{"compound": "pristine rutile GeO2(110) after substitution of 2 Cl for each of 0.9 O/nm²", "system": "reaction O(surface) + 2 HCl(g) → 2 Cl(surface) + H2O(g), periodic surface cell, 1.07 nm² in area", "method": "rev-vdW-DF2//r2SCAN+rVV10", "remark": "not checked against measurements; sensitive to the slab's thickness", "coverage-averaged reaction energy, 0 → this coverage [eV]": -1.08}
{"compound": "pristine monoclinic WO3(001) slab after swapping 1.8 O atoms per nm² for 2 Br atoms each", "system": "reaction O(surface) + Br2(g) → 2 Br(surface) + 1/2 O2(g), periodic surface cell, 1.08 nm² in area", "method": "rev-vdW-DF2//r2SCAN+rVV10", "remark": "not checked against measurements", "coverage-averaged reaction energy, 0 → this coverage [eV]": 0.92}